First-principles data

NH4NiGa2(PO4)3·2H2O (C2/c) / r2SCAN+U (remark: has imaginary modes; without LO-TO splitting) / highest optical phonon frequency at Γ 3576 cm⁻¹
As2 O5 Pb2 (P2_1/c) / r2SCAN (remark: without LO-TO splitting) / highest optical phonon frequency at Γ 759 cm⁻¹
K2CoCr4O14·2H2O (P-1) / r2SCAN+U (remark: without LO-TO splitting) / highest optical phonon frequency at Γ 3570 cm⁻¹
Ag2GeTe2Se (Cmc21) / r2SCAN+rVV10 (remark: without LO-TO splitting) / highest optical phonon frequency at Γ 244 cm⁻¹
Co1 O9 Sr3 Ti2 (P-3m1) / r2SCAN+U (remark: without LO-TO splitting) / highest optical phonon frequency at Γ 825 cm⁻¹
Sr2Cu2HfS5 (C2/m) / r2SCAN (remark: without LO-TO splitting) / highest optical phonon frequency at Γ 337 cm⁻¹
Cs1 F6 Sb1 (R-3) / r2SCAN (remark: without LO-TO splitting) / highest optical phonon frequency at Γ 636 cm⁻¹
GaPSe4 (I-4) / r2SCAN+rVV10 (remark: without LO-TO splitting) / highest optical phonon frequency at Γ 425 cm⁻¹
LiZnPS4 (I-4) / r2SCAN (remark: without LO-TO splitting) / highest optical phonon frequency at Γ 548 cm⁻¹
Cl2 O6 Pb2 Pd1 Se2 (P2_1/c) / r2SCAN (remark: without LO-TO splitting) / highest optical phonon frequency at Γ 796 cm⁻¹
Au2 F8 Zn1 (P2_1/c) / r2SCAN (remark: without LO-TO splitting) / highest optical phonon frequency at Γ 647 cm⁻¹
SnB5O7F3 (Cmc21) / r2SCAN (remark: without LO-TO splitting) / highest optical phonon frequency at Γ 1478 cm⁻¹
Ba2 F1 O3 Sc1 (I4mm) / r2SCAN (remark: without LO-TO splitting) / highest optical phonon frequency at Γ 500 cm⁻¹
Bi1 K3 Se3 (P2_13) / r2SCAN+rVV10 (remark: without LO-TO splitting) / highest optical phonon frequency at Γ 199 cm⁻¹
6H-CdI2 (P3m1) / r2SCAN+rVV10 (remark: without LO-TO splitting) / highest optical phonon frequency at Γ 150 cm⁻¹
Hf1 S4 Sb1 (C2/m) / r2SCAN+rVV10 (remark: has imaginary modes; without LO-TO splitting) / highest optical phonon frequency at Γ 333 cm⁻¹